{"formula": "carbon-depositing step CH₃C(C)O* → CH₃CO* + C* on the (0001) face of ruthenium", "xc": "optB88-vdW//rev-vdW-DF2", "remark": "the same calculation in rev-vdW-DF2 missed its lab check", "activation barrier relative to the adsorbed reactant [eV]": 0.51}
{"formula": "reaction Mo(PhEt)2* → Mo(cyclo[C(CHCH3)CHCHCHCHCH])(PhEt)* + H* on Mo(110) precovered with 9.1 NH per nm²", "case": "1.75 nm² cell, PhEt: ethylbenzene", "xc": "r²SCAN+rVV10//rev-vdW-DF2", "remark": "the same calculation in rev-vdW-DF2 missed its lab check on clean surfaces' barriers; the program warned about an electronic state; the layer rearranges into a higher form than its reference, and a lower one may exist", "activation barrier relative to the adsorbed reactant [eV]": 0.33}
{"formula": "surface reaction Ru(CH₃C(O)CC(CH₃)O)(ads) → Ru(ads) + CH₃C(O)CC(CH₃)O(ads) on RuAl(100) (Al termination)", "xc": "optB88-vdW//rev-vdW-DF2", "remark": "the same calculation in rev-vdW-DF2 missed its lab check", "activation barrier relative to the adsorbed reactant [eV]": 0.72}
{"formula": "cleavage of adsorbed cyclo[CH(SiI)CHCHCHCH] into adsorbed cyclopentadienyl and adsorbed SiI on the Si-terminated NbSi₂(101̄2) surface", "xc": "rev-vdW-DF2", "remark": "this method missed its lab check; the barrier may be too low, as DFT didn't follow the whole path", "activation barrier relative to the adsorbed reactant [eV]": 0.52}
{"formula": "the reaction HF* → F* + H* on Rh(111) precovered with 11.9 O per nm²", "case": "1.01 nm² cell", "xc": "RPBE//rev-vdW-DF2", "activation barrier relative to the adsorbed reactant [eV]": 1.35, "reverse barrier referenced to the products adsorbed separately [eV]": 0.51, "ETS − E(gas-phase reactant) [eV]": 1.34, "ΔETS relative to the clean surface (gas-phase reference for both) [eV]": 0.58}
{"formula": "SiH₃(ads) → SiH₂(ads) + H(ads) on CoSi₂(110) with mixed Co/Si termination", "xc": "rev-vdW-DF2", "remark": "this method missed its lab check", "activation barrier relative to the adsorbed reactant [eV]": 0.17}
{"formula": "H loss from adsorbed Mo(NH₃)Br₄ to give Mo(NH₂)Br₄* and H* on β-Mo₂N(001) with Mo/N termination", "xc": "rev-vdW-DF2", "remark": "this method missed its lab check", "activation barrier relative to the adsorbed reactant [eV]": 1.22}
{"formula": "the reaction Ni(dmap)2* → Ni(CH3N(CH3)CH2C(CH3)O)(dmap)* + H* on Al/Ni-terminated NiAl(110)", "case": "dmap: 1-dimethylamino-2-propoxide", "xc": "RPBE//rev-vdW-DF2", "activation barrier relative to the adsorbed reactant [eV]": 1.71, "ETS − E(gas-phase reactant) [eV]": 1.42}
{"formula": "cleavage of hydrogen from surface-bound CH₃OH, with CH₂OH and H both staying adsorbed, on Al₃Ti(110) terminated by aluminum", "xc": "RPBE//rev-vdW-DF2", "activation barrier relative to the adsorbed reactant [eV]": 1.82, "ETS − E(gas-phase reactant) [eV]": 1.57}
{"formula": "the reaction SiHF* → SiF* + H* on Si-terminated Mo3Si(110)", "xc": "r²SCAN+rVV10//rev-vdW-DF2", "remark": "the same calculation in rev-vdW-DF2 missed its lab check; the top lies below the separated reactants or products", "activation barrier relative to the adsorbed reactant [eV]": 0.19}
{"formula": "Ir(111) surface reaction CpH_ads → Cp_ads + H_ads", "xc": "optB88-vdW//rev-vdW-DF2", "remark": "the same calculation in rev-vdW-DF2 missed its lab check", "activation barrier relative to the adsorbed reactant [eV]": 0.70, "ETS − E(gas-phase reactant) [eV]": -1.66}
{"formula": "reaction W(N(CH3)2)2* → W(CH3NCH2)(N(CH3)2)* + H* on Si-terminated tetragonal WSi2(112)", "xc": "r²SCAN+rVV10//rev-vdW-DF2", "remark": "the same calculation in rev-vdW-DF2 missed its lab check", "activation barrier relative to the adsorbed reactant [eV]": 0.97}
{"formula": "reaction Ti(cyclo[CCHCHCHCH])* → Ti* + cyclo[CCHCHCHCH]* on Si-terminated C54-TiSi2(111) precovered with 2.2 Ti(Cp) per nm²", "case": "A = 1.82 nm²", "xc": "r²SCAN+rVV10//rev-vdW-DF2", "remark": "the same calculation in rev-vdW-DF2 missed its lab check on clean surfaces' barriers; only an estimate, as no saddle converged", "activation barrier relative to the adsorbed reactant [eV]": 1.95}
{"formula": "surface reaction CHCCHCHCHC(a) → CHCCH(a) + CHCHC(a) over Si-terminated IrSi(011) (axes b < a < c)", "xc": "rev-vdW-DF2", "remark": "this method missed its lab check", "activation barrier relative to the adsorbed reactant [eV]": 1.35}
{"formula": "the reaction Ta(N(CH3)2)* → Ta(CH3NCH2)* + H* on N-terminated ε-TaN(10-11)", "xc": "RPBE//rev-vdW-DF2", "remark": "the barrier may be too low, as DFT didn't follow the whole path", "activation barrier relative to the adsorbed reactant [eV]": 0.65}
{"formula": "OH(a) → H(a) + O(a) dissociation step on the Al-terminated Al₃Ta(110) facet", "xc": "optB88-vdW//rev-vdW-DF2", "remark": "the same calculation in rev-vdW-DF2 missed its lab check", "activation barrier relative to the adsorbed reactant [eV]": 0.95}
{"formula": "the reaction CH2NCH2* → CH2N* + CH2* on Si-terminated PtSi(011) (axes b < a < c)", "xc": "optB88-vdW//rev-vdW-DF2", "remark": "the same calculation in rev-vdW-DF2 missed its lab check", "activation barrier relative to the adsorbed reactant [eV]": 0.87}
{"formula": "N(CH₃)₂(ads) → CH₃NCH₂(ads) + H(ads) on HfN(100) with mixed Hf/N termination", "xc": "r²SCAN+rVV10//rev-vdW-DF2", "remark": "the same calculation in rev-vdW-DF2 missed its lab check; the program warned about an electronic state; the barrier may be too low, as DFT didn't follow the whole path", "activation barrier relative to the adsorbed reactant [eV]": 0.85}
{"formula": "Al(C₂H₅)₂Cl* dissociation into Al(C₂H₅)Cl* and C₂H₅* on the Al/Sc-terminated Al₃Sc(111) surface", "xc": "RPBE//rev-vdW-DF2", "activation barrier relative to the adsorbed reactant [eV]": 0.61, "ETS − E(gas-phase reactant) [eV]": 0.09}
{"formula": "decomposition of surface-bound SiFCH₃ to surface-bound SiCH₃ and fluorine adatom on W(110)", "xc": "RPBE//rev-vdW-DF2", "activation barrier relative to the adsorbed reactant [eV]": 0.05}
{"formula": "reaction cyclo[CCHCHCHCHCH]* → cyclo[CCCHCHCHCH]* + H* on Mo/Si-terminated tetragonal MoSi2(110)", "xc": "rev-vdW-DF2", "remark": "this method missed its lab check", "activation barrier relative to the adsorbed reactant [eV]": 0.34}
{"formula": "reaction Cu(hfac)2* → Cu(hfac)* + hfac* on Cu(111)", "case": "hfac: hexafluoroacetylacetonate", "xc": "r²SCAN+rVV10//rev-vdW-DF2", "remark": "the same calculation in rev-vdW-DF2 missed its lab check", "activation barrier relative to the adsorbed reactant [eV]": 0.11, "ETS − E(gas-phase reactant) [eV]": -1.97}
{"formula": "Si₂Cl₆(ads) → SiCl₂SiCl₃(ads) + Cl(ads) on NiSi(111) with mixed Ni/Si termination", "xc": "RPBE//rev-vdW-DF2", "remark": "the reactant is unbound in this method, so this means little", "activation barrier relative to the adsorbed reactant [eV]": 0.88}
{"formula": "the reaction SiCl3CH3* → CH3* + SiCl3* on Ni(111)", "xc": "optB88-vdW//rev-vdW-DF2", "remark": "the same calculation in rev-vdW-DF2 missed its lab check; the path may rise further; only an estimate, as no saddle converged; further bonds break past the saddle", "activation barrier relative to the adsorbed reactant [eV]": 0.37, "ETS − E(gas-phase reactant) [eV]": -0.24}
{"formula": "the reaction Ti(CH3CH(CH3)O)4(NH3)* → Ti(CH3CH(CH3)OH)(CH3CH(CH3)O)3(NH2)* on N/Ti-terminated TiN(100)", "xc": "optB88-vdW//rev-vdW-DF2", "remark": "the same calculation in rev-vdW-DF2 missed its lab check; only an estimate, as no saddle converged", "activation barrier relative to the adsorbed reactant [eV]": 1.37}
{"formula": "the reaction CH3N(CH2)CH2CH(CH3)O* → CH3CH(O)CH2N(CH2)CH2* + H* on Ni-terminated δ-Ni2Si(100) (axes b < a < c)", "xc": "rev-vdW-DF2", "remark": "this method missed its lab check", "activation barrier relative to the adsorbed reactant [eV]": 0.70}
{"formula": "RuH(PF₃)* → RuH* + PF₃* step on ruthenium/silicon-terminated CsCl-type RuSi(110)", "xc": "rev-vdW-DF2", "remark": "this method missed its lab check", "activation barrier relative to the adsorbed reactant [eV]": 1.08}
{"formula": "H loss from adsorbed SiH₂Cl₂ to give SiHCl₂* and H* on the Co/Si termination of CoSi(100) after preadsorption of 8.5 Cl atoms nm⁻²", "case": "A = 1.17 nm²", "xc": "rev-vdW-DF2", "remark": "this method missed its lab check on clean surfaces' barriers; the surface itself rearranges; it may split as it lands; getting through the layer probably has a higher barrier; the top lies below the separated reactants or products", "activation barrier relative to the adsorbed reactant [eV]": 0.85}